{"formula": "CdTm2S4 thiospinel", "case": "geometry: r2SCAN", "xc": "HSE06", "remark": "4f levels left out", "calculated energy gap [eV]": 2.1, "measured": "band gap = 2.4 eV (spinel)"}
{"formula": "orthorhombic FeLa4Sb2S10", "sg": "Pbcm", "xc": "PBEsol", "magnetic moment [μ_B/atom]": 0.2}